| Compound | Case | Functional | Remark | Result |
|---|---|---|---|---|
| gas-phase reaction In(OEt)3 → InH(OEt)2 + MeCHO | - | CCSD(T)//PBE0-D3(BJ) | not checked against measurements | enthalpy of activation at 298 K (one step) 130.8 kJ/mol |
| hydroxylated monoclinic ZrO2(-111), with 4.5 bridging OH per nm² | O atom (in C6H18N3O3Zr; bonded to C and O) of the adsorbed product of the step O-Zr(NMe2)3* + O3 → O-Zr(NMe2)2(NMeCH2-OOOH)* (earlier: Zr(NMe2)4 binds at O-H and loses NMe2 as HNMe2), coverage 0.75 per nm² | r2SCAN on r2SCAN+rVV10 geometries | the product may have lower forms; less sure, as electrons probably drifted into a level that the hole pulls down | Bader charge of O with the core hole (hole charge included) -0.37 e; Bader electron gain ΔN of the adsorbate in response to core ionization (overestimates the transferred charge) 0.20 |